Task: estimate the r2SCAN result for PdInSn in F-43m.
Answer: Fermi-level density of states g(E_F) in the presence of SOC 0.33 per eV per atom

Task: estimate the r2SCAN result for tetragonal CaSc₄Pt₅ in P4/mmm.
Answer: Fermi-level density of states g(E_F) in the presence of SOC 0.49 per eV per atom and E_coh with spin-orbit coupling 5.61 eV/atom

Q: What does r2SCAN give for monoclinic BaTa₁₂S₁₆ in Cm?
A: The Fermi-level density of states g(E_F) in the presence of SOC is 0.09 per eV per atom.

Task: estimate the r2SCAN result for tetragonal Sr₂CuAu₃Sn₄ in P4̄m2.
Answer: Fermi-level density of states g(E_F) in the presence of SOC 0.36 per eV per atom

Q: What does r2SCAN give for Zr2Pt9Al in P4/mmm?
A: The Fermi-level density of states g(E_F) in the presence of SOC is 0.33 per eV per atom and the E_coh with spin-orbit coupling is 6.05 eV/atom.

Q: What does r²SCAN+U+rVV10 give for trigonal TlCuMnBr₆ in P312?
A: The Fermi-level density of states g(E_F) in the presence of SOC is 0.28 per eV per atom.

Q: What does r2SCAN give for Y4CoTe in Pnma?
A: The Fermi-level density of states g(E_F) in the presence of SOC is 0.50 per eV per atom.

Task: estimate the r2SCAN result for tetragonal BaAlSn₃ in I4mm.
Answer: Fermi-level density of states g(E_F) in the presence of SOC 0.35 per eV per atom

Task: estimate the r²SCAN+U result for cubic Yb₂Fe₂O₇ in Fd3̄m.
Answer: Fermi-level density of states g(E_F) in the presence of SOC 0.35 per eV per atom

Task: estimate the r2SCAN result for MgTiNiPt in F-43m.
Answer: Fermi-level density of states g(E_F) in the presence of SOC 0.32 per eV per atom and E_coh with spin-orbit coupling 4.65 eV/atom

Task: estimate the r²SCAN+rVV10 result for orthorhombic Cs₂ScTe₃ in Cmcm.
Answer: Fermi-level density of states g(E_F) in the presence of SOC 0.09 per eV per atom

Task: estimate the r2SCAN result for tetragonal Hf₂In₃ in P4/m.
Answer: Fermi-level density of states g(E_F) in the presence of SOC 0.49 per eV per atom

Q: What does r2SCAN give for hexagonal BaAuZn in P6₃/mmc?
A: The Fermi-level density of states g(E_F) in the presence of SOC is 0.72 per eV per atom.

Task: estimate the r2SCAN result for orthorhombic Sr₄IrSn₈ in Pmm2.
Answer: Fermi-level density of states g(E_F) in the presence of SOC 0.46 per eV per atom

Q: What does r²SCAN+rVV10 give for Y6As3TeSe2 in C2/m?
A: The Fermi-level density of states g(E_F) in the presence of SOC is 0.35 per eV per atom.

Q: What does r2SCAN give for CaLaAgAu in F-43m?
A: The Fermi-level density of states g(E_F) in the presence of SOC is 0.72 per eV per atom.

Task: estimate the r2SCAN result for tetragonal FeRhIr₂ in I4̄m2.
Answer: Fermi-level density of states g(E_F) in the presence of SOC 0.58 per eV per atom and E_coh with spin-orbit coupling 5.78 eV/atom

Task: estimate the r2SCAN result for tetragonal YCo₂Sb₂ in P4/nmm.
Answer: Fermi-level density of states g(E_F) in the presence of SOC 0.52 per eV per atom

Q: What does r2SCAN give for La2YMg3Ir2Pt in Amm2?
A: The Fermi-level density of states g(E_F) in the presence of SOC is 0.52 per eV per atom and the E_coh with spin-orbit coupling is 4.63 eV/atom.

Q: What does r2SCAN give for rhombohedral CuAu₄Al₂ in R3̄m?
A: The Fermi-level density of states g(E_F) in the presence of SOC is 0.24 per eV per atom.

Q: What does r2SCAN give for orthorhombic Fe₂IrPt₂ in Immm?
A: The Fermi-level density of states g(E_F) in the presence of SOC is 0.58 per eV per atom and the E_coh with spin-orbit coupling is 5.39 eV/atom.

Q: What does r2SCAN give for monoclinic La₃PtSi₃ in C2/m?
A: The Fermi-level density of states g(E_F) in the presence of SOC is 0.40 per eV per atom and the E_coh with spin-orbit coupling is 5.36 eV/atom.

Q: What does r²SCAN+rVV10 give for GaPaTe in I4/mmm?
A: The Fermi-level density of states g(E_F) in the presence of SOC is 0.86 per eV per atom.

Task: estimate the r2SCAN result for hexagonal Ta₄C₂PS in P6̄m2.
Answer: Fermi-level density of states g(E_F) in the presence of SOC 0.31 per eV per atom and E_coh with spin-orbit coupling 7.26 eV/atom